Crystal	Space group	System	Functional	Remark	Result
cubic BiIn2SbZr12	Fm-3	-	r2SCAN	-	heat of formation -0.34 eV/atom
tetragonal Au8NbTi	P4/m	-	SevenNet-l3i5 (machine-learned potential)	-	V/N 17.7 Å3/atom
rhombohedral Pt3S4SeTe	R3	2D form, 1 layer thick	HSE06+D3	-	calculated minimum direct energy gap 2.309 eV
hexagonal Hf5MoN6	P-62m	(10-10) surface, 4.6 Å thick	PBEsol	-	density of states within about 0.2 eV of the Fermi energy 0.659 states/eV per atom
monoclinic AuMnO3	P21/m	-	HSEsol	not the ground state	calculated largest energy gap near the Fermi level 1.941 eV; calculated E_LUMO − E_HOMO 1.941 eV; maximum site-projected spin moment 3.458 μB
rhombohedral FeLiO6Pb2	R3	-	LDA+U	doubtful: the result may owe much to the strain of another method's geometry	magnetic moment per atom 0.45 Bohr magnetons per atom
rhombohedral MgSe3TeZn3	R3m	(11-20) surface, 8.2 Å thick	PBEsol	-	EA 3.66 eV
ZrCoNiZn	F-43m	-	MS-B86bl	-	density of states within about 0.4 eV of the Fermi energy 0.719 states/eV per atom
hexagonal Co6Ge6Sc	P6/mmm	(10-11) surface, 11.3 Å thick	HSE06	-	work function 4.96 eV
Pt2CuIn4	R-3m	(11-20) surface, 6.4 Å film	r2SCAN+SOC	doubtful: it includes the strain energy of another functional's geometry	surface energy σ 0.96 J m⁻²
monoclinic La6NO5	C2/m	(010) surface, 5.4 Å thick	HSE06	-	calculated electronic band gap 0.00 eV
MnCoGa2	P4/mmm	neutral Ga vacancy, 32-atom cell, from the pure elements	BEEF-vdW	doubtful: it includes the strain energy of another functional's geometry	E_form 1.67 eV